Simulation summary

Formula, Symmetry, Method, Result
ZrTiW4, F-43m, DFT (r2SCAN), elastic modulus c11 328 GPa; elastic modulus c12 172 GPa; elastic modulus c44 106 GPa
angelellite (Fe4O3(AsO4)2), P-1, r²SCAN+U, V_zz(As) -1.91 ×10²¹ V/m²; EFG asymmetry (As) 0.17; As quadrupolar coupling constant C_Q (absolute value) 14.4 MHz; highest zero-field quadrupole resonance frequency of the As nuclei 7.22 MHz
C2H10MoN2O10S2, C2/c, hybrid DFT (HSE06), calculated lowest direct bandgap 4.37 eV; calculated E_g (with SOC) 4.36 eV
K5Cl4F, I4/mmm, r²SCAN+rVV10, conduction-band effective mass 0.61 mₑ